Simulation summary

With HSE06-D3(BJ)//r2SCAN+rVV10 with a CCSD(T) cluster correction, we obtain for the etch step (*O)2Si(OH)2 + H2O(g) + NH3(g) → (*O)Si(OH)3 + *OH + NH3(g) (H2O breaking the Si-O back bond, with NH3 as the proton's relay; once the site has reacted with 1 H2O) on a-SiO2 surface with OH coverage of 4.1 nm⁻² (reacting Si initially has O nearest neighbors at 1.61, 1.63, 1.63 and 1.63 Å and loses its bond to the one at 1.63 Å, 1.45 nm² cell) (remark: r2SCAN+rVV10 missed its lab check on barriers; a higher saddle may lie on the way; one patch of a glass that a learned potential made; one site of one small amorphous model; the surface is metastable, as it has a lower form) a barrier height ΔE‡ above the adsorbed pre-reaction complex of 1.30 eV, a saddle-point energy relative to the separated-reactant asymptote of -0.22 eV, a reverse activation energy from an intermediate of 0.50 eV and an overall activation energy (maximum energy rise from any state to any later state, desorption included) of 1.39 eV.